Simulation summary

Within PET-OMAD-S+D3(BJ) (machine-learned potential), trigonal Cd3SeTe2 [P3m1] (P3m1 order with 33% unlike pairs) is found to have an E_f of -0.32 eV/atom.

rhombohedral In4Ga3As7 [R3m] (R3m order with 29% unlike pairs) was studied in PBE, where its E_f equals -0.26 eV/atom.

Within PW91, orthorhombic GaAlPSb [Pmm2] is found to have an E_f of -0.30 eV/atom.

vacancy-ordered double perovskite Cs2SnBr6 was studied in PBE+D3(BJ), where its E_f equals -1.52 eV/atom.

Within r²SCAN, trigonal VPt2S3Se3 [P3m1] (remark: doubtful: it includes the strain energy of another functional's geometry) is found to have an E_f of -0.56 eV/atom.

Within PW91, monoclinic Sn6SSe5 [C2/m] is found to have an E_f of -0.50 eV/atom.

trigonal Sn2TiMo2S10 [P-3m1] was studied in PET-OMat-S (machine-learned potential) (remark: doubtful: it includes the strain energy of another functional's geometry), where its E_f equals -0.56 eV/atom.

tetragonal NiSi2 [I4/mmm] was studied in PBE, where its E_f equals 0.03 eV/atom. Experiment gives NiSi2 (Fm-3m) a formation enthalpy of -94.2 kJ/mol, or -0.325 eV/atom (298 K).